Within r2SCAN, Au4Ag2La (I4/mmm) is found to have an elastic modulus c11 of 140 GPa, an elastic modulus c12 of 97.6 GPa, an elastic modulus c13 of 77.8 GPa, an elastic modulus c33 of 179 GPa, an elastic modulus c44 of 18.1 GPa and an elastic modulus c66 of 30.3 GPa. Al3ZnPt4La2 (P-4m2) was studied in r2SCAN, where its electronic density of states N(E_F) with SO coupling equals 0.70 per eV per atom and its cohesion energy calculated with SO coupling equals 5.15 eV per atom.